ωB97X-D3(BJ) gives gaseous BCl2(iPr-amd)⁻ (doublet, anion of: dichloro(N,N'-diisopropylacetamidinato)borane) a highest Hirshfeld spin population on one Cl atom of 0.02 and a Hirshfeld spin population on the N,N'-diisopropylacetamidinato ligand of 0.95.

ωB97X-D3(BJ) gives gaseous WCl5(OSiMe3)⁻ (doublet, anion of: pentachloro(trimethylsiloxo)tungsten) a highest Hirshfeld spin population on one Cl atom of 0.06 and a Hirshfeld spin population on the trimethylsiloxo ligand of -0.01.